Computed values

Within HSE, the neutral B interstitial in CaCu6As2 (calcium copper arsenide) (space group P4/mmm, tetragonal) (36-atom cell, chemical potentials of the pure elements) (remark: doubtful: it includes the strain energy of another functional's geometry) is found to have a formation energy E_f of 2.04 eV. Within HISS, S substituting for Se in a sheet of MgPSe3 (1 in 24) is found to have an electron affinity χ of 3.33 eV. The (100) surface of SrPd2InSn (space group P4/nmm) (7.0 Å film) was studied in GGA-PBEsol, where its electron work function equals 3.73 eV. Within r²SCAN, In5GaP5Sb (space group Pmm2, orthorhombic) is found to have a cell length a of 4.192 angstrom, a cell length b of 4.196 angstrom and a c-axis length of 17.86 angstrom. The (1 0 0) surface of TiVN (titanium vanadium nitride) (space group P4/nmm, tetragonal) (film thickness 7.5 Å) was studied in r²SCAN, where its electron work function equals 3.43 eV. A neutral Sb-on-In antisite (site 6 of 6) in In6GaP6Sb (space group Cm) (42-atom cell) was studied in r²SCAN, where its mean outward relaxation of the nearest neighbours around the defect equals 0.144 angstrom and its largest displacement magnitude among host-lattice atoms equals 0.178 angstrom. Within r2SCAN+D3(BJ), YInO3 (yttrium indium oxide) (space group P6_3cm, hexagonal) is found to have an E_form of -2.91 eV atom⁻¹. Within GGA-PBEsol, Co on the Pt site in Ba6PtAs2 (barium platinum arsenide) (space group P-1, triclinic) (sublattice concentration 1/4) is found to have a substitutional energy of 2.97 eV. The neutral H interstitial in HgCoC4N4S4 (space group C2, monoclinic) (28 atoms per supercell) was studied in mBEEF, where its total spin moment ms of the cell equals 5 μ_B and its highest spin moment of any atom equals 2.588 μ_B. Within HSE, Li2ZrCoCu2Al3 (space group Amm2, orthorhombic) is found to have an E_form of -0.19 eV atom⁻¹. The (11-20) surface of ordered Ga0.6Al0.4P0.4Sb0.6 (space group R3m, rhombohedral) (film thickness 4.1 Å) was studied in r²SCAN, where its calculated E_gap equals 1.84 eV. The (0 0 1) surface of intermetallic SrMgZn (space group P4/nmm, tetragonal) (film thickness 8.0 Å) was studied in HSE (remark: doubtful: it includes the strain energy of another functional's geometry), where its γ_surf equals 0.37 J m-2. A neutral S vacancy (next to 1 Pt and 2 Sn) in a sheet of TaSnPtS6 (27-atom cell) was studied in HSE, where its D(E) averaged from about 0.4 eV below to about 0.4 eV above EF equals 0.207 states/eV per atom. Within GGA-PBEsol, neutral antisite Nb on the Mo sublattice (site 2 of 4) in intermetallic NbMo15 (space group Pm-3m, cubic) (molybdenum-rich, 32 atoms/cell) is found to have a formation energy E_f of 0.04 eV. Sr2P2O7 (space group C2/m, monoclinic) was studied in vdW-DF-C09 (remark: doubtful: it includes the strain energy of another functional's geometry), where its E_form equals -2.81 eV atom⁻¹. Zr substituting for Ti (next to 3 In, 8 Pd and 3 Ti) in Ti2Pd3In (space group P-3m1) (1 in 12) was studied in GGA-PBEsol, where its D(E) averaged from about 0.4 eV below to about 0.4 eV above EF equals 0.935 states/eV per atom. Within r²SCAN, the (1 1 0) surface of IrSbAs (space group P2_1/c, monoclinic) (film thickness 8.5 Å) is found to have a γ_surf of 1.63 J m-2. intermetallic Ir2PdSn4 (space group R-3m, rhombohedral) was studied in OFR2, where its D(E) averaged from about 0.4 eV below to about 0.4 eV above EF equals 0.430 states/eV per atom. Experiment gives CuGaSe2 (I-42d) an electron affinity of 4 eV. Within PBEsol+D3, the (1 1 0) surface of chalcopyrite CuGaSe2 (film thickness 4.0 Å) is found to have an electron affinity χ of 3.53 eV. Within r²SCAN, Li substituting for Sn in IrSn2 (space group Fm-3m) (1 in 16) is found to have a cell length a of 6.344 angstrom, an average distance from the impurity site to the 4 nearest atoms of 2.831 angstrom and a change in average atomic volume of -0.825 %. I on the Te site (site 3 of 3) in ordered Cd0.25Zn0.75Se0.25Te0.75 (space group R3m, rhombohedral) (sublattice concentration 1/12) was studied in SevenNet-0 (machine-learned potential), where its substitutional energy equals -0.19 eV. Within optPBE-vdW, neutral antisite Co on the Ni sublattice (site 5 of 5) in intermetallic Co3Ni5 (space group Pmm2, orthorhombic) (cobalt-rich, 32 atoms/cell) (remark: doubtful: it includes the strain energy of another functional's geometry) is found to have a formation energy E_f of -0.03 eV. A (001) slab of MgRuO4 (magnesium ruthenium oxide) (around 10 Å in thickness, indices relative to the ordered structure's axes, outermost O exchanged for S) was studied in HSE, where its magnetic moment per atom equals 0.33 Bohr magnetons per atom. Within TM, neutral antisite Cu on the Pd sublattice in intermetallic TaPd2Cu (space group I4/mmm, tetragonal) (32-atom cell, chemical potentials of the pure elements) (remark: doubtful: it includes the strain energy of another functional's geometry) is found to have a formation energy E_f of 1.28 eV.